Simulation summary

With PBEsol, we obtain for hexagonal Y3CuSnS7 (P6_3) (+3% biaxial strain in the (0001) plane) a strain energy of 7.987 meV atom⁻¹ and a mean in-plane stress (negative in compression) of 2.174 GPa. With r2SCAN, we obtain for B1 MgSe (+2.4% uniaxial strain along [001]) a strain energy of 3.601 meV atom⁻¹ and an applied uniaxial stress (σ > 0 for tension) of 2.255 GPa. With MACE-MPA-0 (machine-learned potential), we obtain for CsMg4PAs2 (P4/mmm) (+1% biaxial strain in the (100) plane) a strain energy of 0.800 meV atom⁻¹ and a mean in-plane stress (negative in compression) of 0.478 GPa. Calculations on monoclinic YScAl2N4 (C2/m) (+1.5% biaxial strain in the (001) plane) with PBEsol yield a strain energy of 4.652 meV atom⁻¹ and a mean in-plane stress (negative in compression) of 4.669 GPa. With MACE-MPA-0 (machine-learned potential), we obtain for Ba3Lu2O7 (I4/mmm) (+2% biaxial strain in the (110) plane, other dimensions held) a strain energy of 7.822 meV atom⁻¹ and a mean in-plane stress (negative in compression) of 3.455 GPa. With SevenNet-0 (machine-learned potential), we obtain for tetragonal Sr2CuInO3S (P4/nmm) (+1.6% biaxial strain in the (001) plane, other dimensions held) a strain energy of 5.157 meV atom⁻¹ and a mean in-plane stress (negative in compression) of 3.002 GPa. Calculations on orthorhombic Cu2GeS2Te (Imm2) (-2% uniaxial strain along [010]) with r2SCAN-L yield a strain energy of 1.593 meV atom⁻¹ and an applied uniaxial stress (σ > 0 for tension) of -1.938 GPa. With BEEF-vdW, we obtain for rock-salt SnTe (Fm-3m) (+3% uniaxial strain along [110], other dimensions held) a strain energy of 6.190 meV atom⁻¹ and an applied uniaxial stress (σ > 0 for tension) of 1.888 GPa. With r2SCAN, we obtain for cubic AlVO4 (F-43m) (+2% biaxial strain in the (001) plane) a strain energy of 3.967 meV atom⁻¹ and a mean in-plane stress (negative in compression) of 1.525 GPa. Calculations on NaGeSb (P63mc) (+2% biaxial strain in the (0001) plane) with HSEsol+SOC yield a strain energy of 5.840 meV atom⁻¹ and a mean in-plane stress (negative in compression) of 1.649 GPa. With r2SCAN, we obtain for delafossite AgAlO2 (R-3m) (+0.75% biaxial strain in the (10-10) plane) a strain energy of 1.586 meV atom⁻¹ and a mean in-plane stress (negative in compression) of 3.203 GPa. With Stillinger-Weber (force field), we obtain for tetragonal Cd3Hg2Se5 (I-4m2) (+2% uniaxial strain along [100], other dimensions held) a strain energy of 3.058 meV atom⁻¹ and an applied uniaxial stress (σ > 0 for tension) of 1.737 GPa. Calculations on SiSn (P-6m2) (+1% biaxial strain in the (0001) plane) with PET-OMAD-S (machine-learned potential) yield a strain energy of 2.085 meV atom⁻¹ and a mean in-plane stress (negative in compression) of 1.217 GPa. With AM05, we obtain for Au (+2% uniaxial strain along [110]) (remark: doubtful) a strain energy of 1.453 meV atom⁻¹. Calculations on orthorhombic Mg2Zn2STe3 (Pmm2) (+1% uniaxial strain along [100]) with LDA yield a strain energy of 0.452 meV atom⁻¹ and an applied uniaxial stress (σ > 0 for tension) of 0.561 GPa. Calculations on monoclinic PtSBr2 (P2_1/m) (+1% biaxial strain in the (100) plane) with LDA yield a strain energy of 0.806 meV atom⁻¹ and a mean in-plane stress (negative in compression) of 0.573 GPa. Calculations on WMo2S2Se4 (Cm) (+2.4% uniaxial strain along [010], other dimensions held) with r2SCAN+D3(BJ) yield a strain energy of 6.871 meV atom⁻¹ and an applied uniaxial stress (σ > 0 for tension) of 4.529 GPa. With PBEsol, we obtain for zinc-blende GaAs (F-43m) (+2.25% shear strain between [110] and [001]) a strain energy of 1.976 meV atom⁻¹ and a σ_shear of 1.231 GPa. Calculations on tetragonal Ti4TaCo3 (P4/mmm) (+0.8% uniaxial strain along [110]) with EAM (force field) yield a strain energy of 0.226 meV atom⁻¹ and an applied uniaxial stress (σ > 0 for tension) of 0.577 GPa. Calculations on tetragonal Hg3Zn2Te5 (I-4m2) (+2.4% uniaxial strain along [001], other dimensions held) with PBEsol yield a strain energy of 3.269 meV atom⁻¹ and an applied uniaxial stress (σ > 0 for tension) of 1.360 GPa. With LDA, we obtain for triclinic MgZnSeS (P1) (+2.4% biaxial strain in the (001) plane) a strain energy of 7.142 meV atom⁻¹ and a mean in-plane stress (negative in compression) of 2.214 GPa. With r2SCAN, we obtain for Li2CdGeSe2Te2 (Fmm2) (-1% biaxial strain in the (010) plane) a strain energy of 1.062 meV atom⁻¹ and a mean in-plane stress (negative in compression) of -0.618 GPa. With MACE-MPA-0 (machine-learned potential), we obtain for rhombohedral BaBi2Al2O7 (R32) (+0.75% biaxial strain in the (0001) plane) a strain energy of 0.821 meV atom⁻¹ and a mean in-plane stress (negative in compression) of 0.935 GPa. Calculations on MgZnS2 (P-4m2) (+1% biaxial strain in the (001) plane) with PBEsol yield a strain energy of 0.716 meV atom⁻¹ and a mean in-plane stress (negative in compression) of 0.678 GPa. Calculations on rhombohedral In5Ga2P5As2 (R3m) (-0.75% biaxial strain in the (0001) plane) with PBEsol yield a strain energy of 1.215 meV atom⁻¹ and a mean in-plane stress (negative in compression) of -1.065 GPa. Calculations on Mg2AgGaSe4 (I-42m) (+2.25% shear strain between [100] and [001]) with PBEsol yield a strain energy of 0.870 meV atom⁻¹ and a σ_shear of 0.492 GPa. With r2SCAN, we obtain for tetragonal SnSi5 (I-4m2) (+3% uniaxial strain along [001], other dimensions held) a strain energy of 8.826 meV atom⁻¹ and an applied uniaxial stress (σ > 0 for tension) of 4.201 GPa. Calculations on rhombohedral CsAcSeTe (R3m) (-2.4% uniaxial strain along [0001], other dimensions held) with r2SCAN yield a strain energy of 3.435 meV atom⁻¹ and an applied uniaxial stress (σ > 0 for tension) of -1.095 GPa. Calculations on beta-PbO (Pbcm) (+1% biaxial strain in the (100) plane) with optB86b-vdW yield a strain energy of 0.901 meV atom⁻¹ and a mean in-plane stress (negative in compression) of 0.920 GPa. With PBEsol, we obtain for trigonal Hg4Zn2S3Se3 (P3m1) (-2.25% biaxial strain in the (0001) plane) a strain energy of 7.125 meV atom⁻¹ and a mean in-plane stress (negative in compression) of -2.057 GPa. With optPBE-vdW, we obtain for trigonal MgZn5S4Se2 (P3m1) (-1% biaxial strain in the (0001) plane) a strain energy of 1.878 meV atom⁻¹ and a mean in-plane stress (negative in compression) of -1.270 GPa. With PET-OMat-S (machine-learned potential), we obtain for tetragonal Sc3RuAg2 (P4/mmm) (-1% uniaxial strain along [001]) a strain energy of 0.439 meV atom⁻¹ and an applied uniaxial stress (σ > 0 for tension) of -0.758 GPa.